Computed values

Q: What does r²SCAN give for AuCa in Cmcm (remark: without LO-TO splitting)?
A: The highest optical phonon frequency at Γ is 197 1/cm.

Q: What does GGA-PBEsol give for VZrTa2Ge2 in I4mm?
A: The V/N is 17.1 Å³/atom.

Task: estimate the PET-MAD-S 1.6 (machine-learned potential) result for NaGaIn2I6 in R-3.
Answer: V/N 39.2 Å³/atom

Task: estimate the r2SCAN+D4 result for Al5P3Bi2 in R3m (on the lattice of Al5P3Sb2).
Answer: density of electronic states g(E) within roughly 0.2 eV on either side of the Fermi level 0.082 states/eV per atom

Task: estimate the GGA-PBEsol result for Ga5AlN6 in C222.
Answer: direction-averaged hole mass mh (harmonic mean) 0.417 m_0, Hill-averaged shear modulus GH 107.4 GPa, Young's modulus E in the Hill approximation 271.2 GPa, Poisson's ratio (Hill) 0.263 and empirical-model Hv 16.22 GPa

Task: estimate the GGA-PBEsol result for CsI in P63/mmc.
Answer: bulk modulus B 8 GPa
Measurements on CsI (Pm-3m) find a bulk modulus of 12.4 GPa (298 K, adiabatic).

Task: estimate the SevenNet-0 (machine-learned potential) result for LuInO2F2 in Pc (remark: doubtful).
Answer: energy relative to the composition-weighted average of InOF and LuOF in their P21/c forms 17.20 meV atom⁻¹

Q: What does r²SCAN give for Ta3P5 in Cmcm (+3% biaxial strain in the (010) plane)?
A: The minimum optical phonon frequency ω_min at the Γ point (imaginary modes negative) is -54.54 1/cm.